the intermediate in the aqueous cleavage of the Si-H bond of SiH(SiH3)2-H (a cluster model of silicon) by NH3 (3 further explicit waters, etchant at 1 mol/L, direct path with no adduct; at this point: with the bond broken and a new group on the center) was studied in B3LYP-D4/C-PCM, where its r(Si–H_leaving) equals 3.570 Å, its d(Si–N) of the new bond equals 1.828 Å and its ∠(new ligand–central atom–leaving group) equals 40 degrees.

Within ωB97X-D3(BJ), gaseous SiH(NEt2)⁺ (doublet, cation of: (diethylamido)hydridosilicon) is found to have a central atom–ligand distance d(Si–H) of 1.495 Å, a r(Si-N) of 1.642 Å and a bond angle ∠(H–Si–N) of 115 degrees.

Within ωB97X-D3(BJ), the TS of the protolysis SiH₂Cl₂(g) + HI(g) → SiHCl₂I(g) + H₂(g) (via the spin-singlet route) is found to have a breaking Si–H bond length of 1.68 Å, a MBO(Si–H) for the breaking bond of 0.42, a breaking H–I bond length of 2.06 Å, a MBO(H–I) for the breaking bond of 0.27, a distance between the Si and I atoms of the bond being made of 2.83 Å and a Mayer bond order (MBO) of the Si–I bond being formed of 0.65.

Within B3LYP-D4/C-PCM, the first transition state in the aqueous cleavage of the Si-H bond of Si(OSiH3)3-H (a cluster model of silicon's native oxide) by F⁻ with NH4⁺ (3 further explicit waters, etchant at 1 mol/L, its parts already together, associative path; at this point: Si-F forms) is found to have a r(Si–H_leaving) of 1.462 Å, an imag. freq. (abs. value) of 78 cm-1, an internuclear distance of the nascent Si–F bond of 2.243 Å and a ∠(forming bond, bond to LG) of 77 degrees.

the transition state of the gas-phase ligand exchange AlH(CH3)2 + SiH2I2 → Al(CH3)2I + SiH3I (singlet path) was studied in ωB97X-D3(BJ), where its distance between the Si and H atoms of the bond being made equals 1.62 Å and its Mayer bond order (MBO) of the Si–H bond being formed equals 0.54.

the first transition state in the aqueous oxidation of the Si-H bond of Si(OSiH3)3-H (a cluster model of silicon's native oxide) by HO2⁻ (3 further explicit waters, etchant at 1 mol/L, multistep oxidation; at this point: Si-O forms) was studied in B3LYP-D4/C-PCM, where its r(Si–H_leaving) equals 1.459 Å, its imag. freq. (abs. value) equals 89 cm-1, its internuclear distance of the nascent Si–O bond equals 2.487 Å and its ∠(forming bond, bond to LG) equals 76 degrees.

Within ωB97X-D3(BJ), the gas-phase oxidative addition Pt(CH3)2(cod) + SiH4 → PtH(SiH3)(CH3)2(cod) (cod: 1,5-cyclooctadiene) (remark: a species has a lower, rearranged form) is found to have a d(Si–H) of the broken bond in the product of 2.59 Å, a Mayer bond order between the formerly bonded Si and H atoms in the product of 0.07, a Pt-Si distance in the product (new bond) of 2.29 Å, a Mayer bond order between the newly bonded Pt and Si atoms in the product of 0.93, a Pt-H distance in the product (new bond) of 1.62 Å and a Mayer bond order between the newly bonded Pt and H atoms in the product of 0.74.

the second transition state in the aqueous oxidation of the Si-H bond of Si(SiH3)3-H (a cluster model of silicon) by H2O2 with F⁻ (3 further explicit waters, etchant at 1 mol/L, its parts already together, multistep oxidation; at this point: H-O forms, Si-H breaks, O-O breaks and H transfer) was studied in B3LYP-D4/C-PCM, where its r(Si–H_leaving) equals 1.667 Å and its imag. freq. (abs. value) equals 730 cm-1.

the first transition state in the aqueous cleavage of the Si-H bond of Si-H at a corner of a ten-atom cage cut from silicon and capped with H, as on a (111) face (a cluster model of silicon) by water (3 further explicit waters, in pure water, associative path; at this point: Si-O forms and 2 H transfers) was studied in B3LYP-D4/C-PCM, where its r(Si–H_leaving) equals 1.497 Å, its imag. freq. (abs. value) equals 356 cm-1, its internuclear distance of the nascent Si–O bond equals 1.886 Å and its ∠(forming bond, bond to LG) equals 91 degrees.

Within ωB97X-D3(BJ), gaseous SiH3(nBu) (name: butylsilane) is found to have a central atom–ligand distance d(Si–H) of 1.489 Å, a central atom–ligand distance d(Si–C) of 1.873 Å, a smallest angle between Si–C and Si–H bonds at the same Si atom of 110 degrees, a max. bond angle C-Si-H of 111 degrees and a H-Si-H bond angle of 108 degrees.

gaseous Si3H8 was studied in PBE0-D3(BJ), where its d(Si-H), centre to ligand equals 1.489 Å, its Si-Si distance (centre to ligand) equals 2.338 Å and its q(Si) of the central atom, IAO equals 0.15 e.

the transition state in the aqueous cleavage of the Si-H bond of SiH2(SiH3)-H (a cluster model of silicon) by water (3 further explicit waters, in pure water, direct path with no adduct; at this point: Si-O forms, Si-H breaks and 4 H transfers) was studied in B3LYP-D4/C-PCM, where its r(Si–H_leaving) equals 1.677 Å, its imag. freq. (abs. value) equals 472 cm-1, its internuclear distance of the nascent Si–O bond equals 1.818 Å and its ∠(forming bond, bond to LG) equals 173 degrees.